r2SCAN gives SnO₂(011) surface (#43) a surface energy of 0.38 J/m2.
HSE06, on the structure from r2SCAN+U gives SnGd₂O₅ (#15) an electronic permittivity of 3.92.
r2SCAN with independent particles and HSE06's gap, where absorption reaches 1 per μm gives thortveitite (Sc₂Si₂O₇) (#12) (gap: HSE06, wavelength: 589, thickness: 500) (remark: by direct transitions alone, 0.31 eV above the indirect gap) a photon energy at which absorption reaches 1 per μm of 6.70 eV.
r2SCAN, intrinsic part, bands filled at 300 K predicts that Bi₂InTe (#123) has a spin Hall conductivity in r2SCAN with the spin along its own flow of 117 ħ/e S/cm and a spin Hall conductivity in r2SCAN of 136 ħ/e S/cm.
optB86b-vdW gives Pr₂NBr₂F (#72) (remark: 4f moments left out) a net moment of 0.00 μB/atom.
r2SCAN gives Be₄IrV (#216) a volume of 9.6 Å³/atom.
Boltzmann transport with scattering in proportion to the density of states (r2SCAN's bands fitted to HSE06's, with spin-orbit coupling) predicts that hexagonal Li₂O₂ has a Seebeck coefficient with 10²¹ electrons per cm³ at 600 K, with scattering in proportion to the density of states of -47 μV/K and a Seebeck coefficient with 10²¹ holes per cm³ at 600 K, with scattering in proportion to the density of states of 223 μV/K.
PBEsol gives SnPtSc (#190) a bulk modulus of 132 GPa.